{"formula": "CaLa4Sn15", "sg": "P4/mmm", "xc": "DFT (r2SCAN)", "CIE L*": 88, "colour parameter a*": 0.00, "CIE b*": 3, "CIE 1976 a,b chroma": 3}
{"formula": "Sr2Ru2O7", "sg": "Fd-3m", "xc": "DFT (r2SCAN)", "CIE L*": 64, "colour parameter a*": 4, "CIE b*": 6, "CIE 1976 a,b chroma": 7}
{"formula": "Ni4IrPt4", "sg": "No. 139", "xc": "DFT (r2SCAN)", "CIE L*": 88, "colour parameter a*": -2, "CIE b*": 4, "CIE 1976 a,b chroma": 4}
{"formula": "Bi3O3S", "sg": "No. 148", "xc": "DFT (r2SCAN)", "CIE L*": 53, "colour parameter a*": -5, "CIE b*": -8, "CIE 1976 a,b chroma": 9}
{"formula": "NiHfTe2", "sg": "No. 64", "xc": "r2SCAN+rVV10", "CIE L*": 66, "colour parameter a*": 5, "CIE b*": 3, "CIE 1976 a,b chroma": 6}
{"formula": "Sr2Pd4AgGa3", "sg": "No. 115", "xc": "DFT (r2SCAN)", "CIE L*": 83, "colour parameter a*": 1, "CIE b*": 13, "CIE 1976 a,b chroma": 13}
{"formula": "Ba2LaTe3", "sg": "No. 164", "xc": "r2SCAN+rVV10", "CIE L*": 46, "colour parameter a*": -6, "CIE b*": -14, "CIE 1976 a,b chroma": 15}
{"formula": "ScZrCS", "sg": "No. 164", "xc": "DFT (r2SCAN)", "CIE L*": 65, "colour parameter a*": 2, "CIE b*": -2, "CIE 1976 a,b chroma": 3}